1. ZrCu2As2 (P-3m1): MACE-MPA-0 (machine-learned potential) (remark: without LO-TO splitting) maximum zone-center phonon frequency (no LO-TO splitting) 228 cm⁻¹
2. AuPtRhZr (Pmmm): HSE06 bulk modulus B0 217 GPa
3. TiNbGe2 (P2/m), on the lattice of HfTiGe2: PBEsol electron-phonon interaction constant lambda 0.736, electronic mean free path ℓ at room temperature 3.278 nm
4. P4Se3 (R-3m): r2SCAN+rVV10 (remark: without LO-TO splitting) maximum zone-center phonon frequency (no LO-TO splitting) 439 cm⁻¹
5. BaCaGa (P4/nmm): PBEsol mean density of states in a window of roughly ±0.2 eV centred on EF 0.658 states/eV per atom, arithmetic mean of the Voigt and Reuss shear moduli 12.09 GPa, VRH-averaged elastic modulus E 30.62 GPa, C11 40.40 GPa, C12 18.81 GPa, C13 13.68 GPa
6. FeCr3W2 (Amm2), on the lattice of W2Cr3Mo: PBEsol magnetic moment 0.37 μB per atom
7. Pd9VTa2 (P-3m1): SevenNet-0 (machine-learned potential) arithmetic mean of the Voigt and Reuss shear moduli 48.76 GPa, VRH-averaged elastic modulus E 134.4 GPa, highest zone-center phonon frequency of the computed cell 196.2 cm⁻¹, ΔH_mix relative to VPd3 (Pm-3m) and TaPd3 (Pm-3m) -25.97 meV atom⁻¹, Poisson's ratio νH in the Hill approximation 0.378, polycrystalline longitudinal sound velocity 4.493 km s⁻¹
8. ordered Hg0.8Cd0.2S (R3m): PBEsol arithmetic mean of the Voigt and Reuss shear moduli 16.04 GPa, VRH-averaged elastic modulus E 44.22 GPa, C11 88.25 GPa, C12 49.87 GPa, C13 43.93 GPa, C33 93.00 GPa
9. AlNiCo2 (P4/mmm), -2% uniaxial strain along [110]: HSE03 lowest optical-branch frequency at the BZ center (negative for an imaginary mode) 172.9 cm⁻¹
10. Ag7CuBa4 (Fmm2): PBEsol polycrystalline longitudinal sound velocity 3.046 km s⁻¹, transverse elastic wave velocity in the polycrystal 1.599 km s⁻¹, elastic Debye temperature θD 175.9 K
11. CdAlSbSe (R3m), -3.6% biaxial strain in the (0001) plane: PET-OMat-S (machine-learned potential) E(ε) − E(0) 22.96 meV atom⁻¹, average in-plane normal stress (+ tensile, − compressive) -3.525 GPa
12. Pb3Ge2Se2Te3 (Imm2), on the lattice of Pb3Sn2Se2Te3: PBEsol (remark: without LO-TO splitting) maximum zone-center phonon frequency (no LO-TO splitting) 152 cm⁻¹
13. ordered LiAlTe0.5Se1.5 (C2): PBEsol calculated band gap Eg 2.54 eV
14. Mg6NPAs2 (Fm-3m): SevenNet-l3i5 (machine-learned potential) lowest optical-branch frequency at the BZ center (negative for an imaginary mode) -118.3 cm⁻¹
15. Zn3Cd4S6Se (R3m), +1% biaxial strain in the (0001) plane: r2SCAN lowest optical-branch frequency at the BZ center (negative for an imaginary mode) 24.56 cm⁻¹
16. TiScN2 (R-3m): r2SCAN volume 10.3 A^3/atom
17. Au4In3 (I4/mmm): r2SCAN E_f -0.18 eV atom⁻¹
18. GaIn5P6 (C222): HSE06 calculated Eg (direct) 1.545 eV
19. TcRb2CsO4 (I-4): HISS (remark: without LO-TO splitting) maximum zone-center phonon frequency (no LO-TO splitting) 849 cm⁻¹
20. ordered In0.5Ga0.5SeI (Cm): TASK (remark: doubtful) me* 0.45 m₀
21. Cu4CaP2 (R-3m), +1% biaxial strain in the (0001) plane, other dimensions held: r2SCAN mean density of states in a window of roughly ±0.2 eV centred on EF 0.173 states/eV per atom, E(ε) − E(0) 2.539 meV atom⁻¹, average in-plane normal stress (+ tensile, − compressive) 2.697 GPa
22. Ti3AlB4 (Pmmm): PBEsol intrinsic resistivity at 300 K 23.3 μΩ cm
23. AgCo2La (P4/mmm): SCAN+rVV10 (remark: doubtful: it relaxed to a cell whose proportions differ from the given one's by over 8%) calculated band gap Eg 0.00 eV
24. AsF3 (Pna2_1): PET-MAD-S 1.6+D3(BJ) (machine-learned potential) volume 15.4 A^3/atom
25. Cu2Zn3 (P-3m1), on the lattice of Cu2Al3: optB88-vdW mean density of states in a window of roughly ±0.2 eV centred on EF 0.346 states/eV per atom
26. BiTeS2 (C2): HSE06+D3(BJ) calculated Eg (direct) 1.333 eV
27. RhPtAl2 (P4/mmm): PBEsol lowest optical-branch frequency at the BZ center (negative for an imaginary mode) 91.14 cm⁻¹
28. Sc6Mg2O (Fm-3m): HISS Poisson's ratio νH in the Hill approximation 0.217, polycrystalline longitudinal sound velocity 6.600 km s⁻¹, transverse elastic wave velocity in the polycrystal 3.967 km s⁻¹, elastic Debye temperature θD 473.4 K
29. ZnMg3Cd2Te6 (P1): r2SCAN0 volume 33.0 A^3/atom
30. Li2TlAsO4 (I-42m): MACE-MPA-0 (machine-learned potential) C44 8.66 GPa, Poisson's ratio νH in the Hill approximation 0.378, polycrystalline longitudinal sound velocity 3.716 km s⁻¹, transverse elastic wave velocity in the polycrystal 1.647 km s⁻¹, elastic Debye temperature θD 228.8 K
31. Rh2Ru (Immm), on the lattice of Rh2Ni: r2SCAN-L calculated band gap Eg 0.00 eV
32. Al4Co5Ge (P4/mmm): r2SCAN (remark: doubtful: the run may have ended in a false, metastable or unconverged electronic or spin state; without LO-TO splitting) maximum zone-center phonon frequency (no LO-TO splitting) 382 cm⁻¹